Crystal & System & Method & Remark & E_act [eV] & Energy barrier of the reverse step [eV] \\
\hline
otherwise clean Si0.5Ge0.5(001)-2×1, strained to the lattice of Si (−2.0%) & reaction CH2* → CH* + H* (decomposition of an adsorbed fragment; the group's H moves to a surface Si atom that is two bonds from its site) bridging the two atoms of one dimer (Si and Si), 2.36 nm² cell & RPBE//r²SCAN+rVV10 & r2SCAN+rVV10 missed its lab check on barriers; one random arrangement of the alloy & 2.20 & 1.72 \\